Computed values

We ran HSE06 on MgPd₃Cu₂(101̄0) (P3̄m1, trigonal) (14.7 Å film) (remark: doubtful: it includes the strain energy of another functional's geometry) and found that its surface energy σ is 1.54 J/m2.
When the (100) surface of CaAg2Zn2 (I4/mmm) (4.2 Å film) is calculated with HSE06 (remark: doubtful: it includes the strain energy of another functional's geometry), the surface energy σ is 0.77 J/m2.
When ZrTiSi₄(100) (Pmma, orthorhombic) (10.8 Å film) is calculated with PET-OMAD-S (machine-learned potential), the surface energy σ is 1.73 J/m2.
We ran HSE12 on Hf₂NiZnN(100) (P4/nmm, tetragonal) (6.8 Å film) (remark: doubtful: it includes the strain energy of another functional's geometry) and found that its surface energy σ is 1.80 J/m2.